crystal & space group & case & theory & result \\
\hline
monoclinic intermetallic Mn2Ni3Ga & C2/m & double counting: fixed, bands: r2scan, kelvin: 600 & r²SCAN+DMFT at 600 K with a fixed double counting, paramagnetic & charge gap of the paramagnetic DMFT solution 0.0 eV; DMFT long-time local moment along one axis in the paramagnetic state, maximum over sites 3.50 Bohr magnetons; largest DMFT instantaneous local moment m_inst along the spin quantisation axis 3.67 Bohr magnetons \\
rhombohedral potassium yttrium oxide (KYO2) & R-3m & - & r²SCAN+rVV10 & G-modulus 57 GPa; Young's modulus of elasticity 141 GPa \\
SrNbO2 & P-1 & - & r²SCAN & mean atomic volume 16.0 A^3/atom \\
monoclinic niobium indium silicide (Nb3In6Si) & C2/m & - & r²SCAN & formation energy per atom -0.20 eV/atom \\